Simulation summary

Within PBE, YRbTe2 [R-3m] is found to have a formation energy from the elements of -1.41 eV atom⁻¹. Within r2SCAN+rVV10, Ag2Sr4C6Se5 [R32] is found to have a magnetization M of 0.00 μ_B/atom. Hg4CdO5 [Ama2] was studied in r2SCAN+rVV10, where its bulk modulus B equals 55 GPa. Ga2PrCa [Amm2] was studied in r2SCAN, where its D_calc equals 5.01 g/cm^3, its E_compound − E_competing phases equals 21 meV atom⁻¹ and its DOS at the Fermi level equals 0.67 per eV per atom.